DFT results

Q: What does PBEsol+DMFT give for tetragonal Nd₂Ru₂GeSi (P4mm) (at 4 GPa)?
A: The maximum long-time d-shell magnetic moment in the paramagnetic phase is 0.058 μB, the maximum short-time (τ = 0) d-shell moment is 1.455 μB and the quasiparticle mass enhancement is 1.049.

Task: estimate the PBEsol+DMFT result for orthorhombic TaVPt₆ (Cmmm) (+2.4% biaxial strain in the (001) plane, other dimensions held).
Answer: maximum long-time d-shell magnetic moment in the paramagnetic phase 0.837 μB, maximum short-time (τ = 0) d-shell moment 2.061 μB and quasiparticle mass enhancement 1.413

Task: estimate the PBEsol+DMFT result for tetragonal MnCo₃Ga₄ (P4/mmm) (+2% uniaxial strain along [001]).
Answer: maximum long-time d-shell magnetic moment in the paramagnetic phase 2.682 μB and maximum short-time (τ = 0) d-shell moment 3.073 μB

Q: What does PBEsol+DMFT give for orthorhombic ZrNbSi (Ima2)?
A: The maximum long-time d-shell magnetic moment in the paramagnetic phase is 0.112 μB, the maximum short-time (τ = 0) d-shell moment is 1.749 μB and the quasiparticle mass enhancement is 1.064.

Task: estimate the PBEsol+DMFT result for Hf3TiN4 (Pmm2).
Answer: maximum long-time d-shell magnetic moment in the paramagnetic phase 0.073 μB, maximum short-time (τ = 0) d-shell moment 1.415 μB and quasiparticle mass enhancement 1.060

Q: What does PBEsol+DMFT give for La4RuAu (Cmmm)?
A: The maximum long-time d-shell magnetic moment in the paramagnetic phase is 0.059 μB, the maximum short-time (τ = 0) d-shell moment is 1.460 μB and the quasiparticle mass enhancement is 1.007.

Q: What does PBEsol+DMFT give for tetragonal Fe₄Ir (I4/m) (+3% uniaxial strain along [110], other dimensions held)?
A: The maximum long-time d-shell magnetic moment in the paramagnetic phase is 2.298 μB and the maximum short-time (τ = 0) d-shell moment is 2.633 μB.

Task: estimate the PBEsol+DMFT result for tetragonal LaMn₂GeSi (I4mm).
Answer: maximum long-time d-shell magnetic moment in the paramagnetic phase 2.129 μB and maximum short-time (τ = 0) d-shell moment 2.744 μB

Q: What does PBEsol+DMFT give for VTe2 (R3m)?
A: The maximum long-time d-shell magnetic moment in the paramagnetic phase is 0.766 μB, the maximum short-time (τ = 0) d-shell moment is 2.012 μB and the quasiparticle mass enhancement is 1.778.

Task: estimate the PBEsol+DMFT result for tetragonal Sr₂Ag₂CoO₂S₂ (I4/mmm).
Answer: maximum long-time d-shell magnetic moment in the paramagnetic phase 2.828 μB and maximum short-time (τ = 0) d-shell moment 2.870 μB

Q: What does PBEsol+DMFT give for hexagonal TiBC (P6₃/mmc) (on the lattice of ScBC)?
A: The maximum long-time d-shell magnetic moment in the paramagnetic phase is 0.218 μB, the maximum short-time (τ = 0) d-shell moment is 1.562 μB and the quasiparticle mass enhancement is 1.236.

Q: What does PBEsol+DMFT give for tetragonal NbPdAl (I4mm)?
A: The maximum long-time d-shell magnetic moment in the paramagnetic phase is 0.055 μB, the maximum short-time (τ = 0) d-shell moment is 1.747 μB and the quasiparticle mass enhancement is 1.083.

Q: What does PBEsol+DMFT give for tetragonal CoPt₂Fe₂ (I4mm)?
A: The maximum long-time d-shell magnetic moment in the paramagnetic phase is 2.596 μB and the maximum short-time (τ = 0) d-shell moment is 2.826 μB.

Q: What does PBEsol+DMFT give for Ni2Co3Pd (P-6m2) (-1.5% biaxial strain in the (11-20) plane, other dimensions held)?
A: The maximum long-time d-shell magnetic moment in the paramagnetic phase is 1.195 μB, the maximum short-time (τ = 0) d-shell moment is 1.739 μB and the quasiparticle mass enhancement is 2.697.

Task: estimate the PBEsol+DMFT result for tetragonal RhCo₂Al₃ (P4/mmm).
Answer: maximum long-time d-shell magnetic moment in the paramagnetic phase 0.196 μB, maximum short-time (τ = 0) d-shell moment 1.337 μB and quasiparticle mass enhancement 1.449

Task: estimate the PBEsol+DMFT result for trigonal Mg₃Cu₃S₄Te₂ (P3m1) (at 2 GPa).
Answer: maximum long-time d-shell magnetic moment in the paramagnetic phase 0.034 μB, maximum short-time (τ = 0) d-shell moment 0.436 μB and quasiparticle mass enhancement 1.013